{"compound": "(111)-oriented NbCuGe surface", "space_group": "P4/nmm, #129", "method": "r²SCAN", "WF [eV]": 4.7}
{"compound": "CeNi", "space_group": "Cmcm, #63", "method": "r2SCAN, at 300 K with vibrations", "r2SCAN volume at 300 K including vibrational effects [Å³/atom]": 20.67}
{"compound": "Li4Nb3TeO12", "space_group": "P1, #1", "method": "r²SCAN", "degree of current spin polarization (negative when minority-spin dominated) [%]": 0.00, "smallest unscreened plasma frequency for any polarisation direction [eV]": 1.56, "free-carrier plasma frequency along the direction where it is highest [eV]": 1.83, "ρλ figure of merit [10⁻¹⁶ Ω m²]": 50.0, "minimum ρλ over the transport axes [10⁻¹⁶ Ω m²]": 46.7, "worst-axis ρλ product [10⁻¹⁶ Ω m²]": 53.7}
{"compound": "(31-2)-oriented HfTi4N4 surface", "space_group": "C2/m, #12", "method": "r²SCAN", "WF [eV]": 2.8}
{"compound": "Ba2Cd3Bi4", "space_group": "Cmce, #64", "method": "r2SCAN+rVV10", "atomic volume [Å³/atom]": 31}
{"compound": "(101)-oriented ordered MgSnAs1.5P0.5 surface", "space_group": "C2, #5", "method": "r2SCAN+rVV10", "γ_surf [J/m²]": 0.8}
{"compound": "GdY2Ni9", "space_group": "R-3m", "method": "r²SCAN", "rigidity modulus [GPa]": 60, "Young's modulus (Y) [GPa]": 158}
{"compound": "Sr2BeO3", "space_group": "Cmce, #64", "method": "full matrix elements in PBEsol, on HSE06's bands", "mobility of electrons from a full-matrix-element calculation [cm2/V·s]": 28}
{"compound": "CoPd2Te2", "space_group": "Ibam, #72", "method": "r²SCAN", "rigidity modulus [GPa]": 41, "Young's modulus (Y) [GPa]": 108}
{"compound": "InO", "space_group": "I4/mmm, #139", "method": "HSEsol", "atomic volume [Å³/atom]": 18}
{"compound": "Sr3Si4", "space_group": "Immm", "method": "r²SCAN", "formation energy [eV/atom]": -0.5}
{"compound": "ScGaO3", "space_group": "P63cm, #185", "method": "an optimally tuned hybrid (PBE-based, with a spin-orbit correction)", "offset of the lowest direct gap above the band gap, calculated with the optimally tuned hybrid [eV]": 0.12}